Simulation summary

Task: estimate the r2SCAN meta-GGA result for tetragonal VO<sub>2</sub> in I4/mmm, No. 139 (+1% (100) biaxial strain, out-of-plane dimension fixed).
Answer: average nearest-neighbor distance ⟨d<sub>NN</sub>⟩ 1.779 Å, shortest V–neighbor distance in the first coordination shell 1.778 Å and maximum first-shell V–neighbour separation r<sub>max</sub> 1.780 Å

Task: estimate the DFT (PBEsol) result for NiCoSi in F-43m.
Answer: average band velocity magnitude at E<sub>F</sub> 2.611 10⁵ m/s, free-carrier plasma energy averaged over all directions 4.318 eV and ρ × λ (directional average) 9.525 10⁻¹⁶ Ω m²

Q: What does DFT-LDA give for tetragonal SrCdF<sub>4</sub> in P4/mmm, No. 123?
A: The CBM effective mass is 0.48 m_0.

Task: estimate the r2SCAN meta-GGA result for orthorhombic InAlBi<sub>2</sub> in Amm2, No. 38.
Answer: polycrystalline transverse sound velocity 1.671 km s⁻¹ and Debye characteristic temperature from elastic data 181.5 K

Experimentally, unstrained Ta3AlC2 (P63/mmc) has a = 3.09, c = 19.16 Å and a density of 12.2 g/cm³ (theoretical density from lattice parameters).
Q: What does DFT-LDA give for Ta3AlC2 in P63/mmc (-1.5% uniaxial strain along [0001])?
A: The a-axis lattice constant is 3.076 Å, the cell parameter along the c axis is 18.73 Å, the volumetric mass density is 12.85 g/cc, the average nearest-neighbor distance ⟨d<sub>NN</sub>⟩ is 2.273 Å, the shortest Ta–neighbor distance in the first coordination shell is 2.162 Å and the maximum first-shell Ta–neighbour separation r<sub>max</sub> is 2.196 Å.

Task: estimate the DFT (PBEsol) result for SiC in Cm.
Answer: C-site bond length averaged over the 4 nearest neighbours 1.801 Å

Q: What does DFT (PBE) give for rhombohedral In<sub>6</sub>PAs<sub>4</sub>Sb in R3, No. 146?
A: The volume per atom is 30 Å³ per atom.

Task: estimate the DFT (PBE) result for TaNbP2 in Imm2.
Answer: volume per atom 16 Å³ per atom

Q: What does LAK give for monoclinic TlAg<sub>3</sub>Se<sub>2</sub> in C2/m, No. 12 (-2.4% (001) biaxial strain, out-of-plane dimension fixed)?
A: The theoretical VBM–CBM gap is 0.9 eV.

Task: estimate the DFT (PBEsol) result for a sheet of PdTaNbS6 (+1% biaxial strain in its plane).
Answer: E<sub>vac</sub> − E<sub>F</sub> 5.6 eV

Q: What does LAK give for hexagonal MgIn<sub>2</sub>GeO<sub>6</sub> in P-6m2, No. 187 (at 8 gigapascals)?
A: The theoretical minimum vertical band gap is 1.085 eV.

Task: estimate the DFT (PBEsol) result for cubic perovskite CsGeI<sub>3</sub> (remark: doubtful: the gap is so narrow that the bands may be inverted).
Answer: CBM effective mass 0.06 m_0